First-principles data

| compound | space group | case | functional | remark | optical absorption coefficient α at 821 nm [per μm] | theoretical maximum solar cell efficiency for a film 500 nm thick [%] |
|---|---|---|---|---|---|---|
| ordered In$_{0.5}$Ga$_{0.5}$Se | R3m, no. 160 | gap: HSE06, wavelength: 821, thickness: 500 | an independent-particle absorption spectrum (r²SCAN, shifted to HSE06's gap) | on HSE06's gap | 0.79 | 25.3 |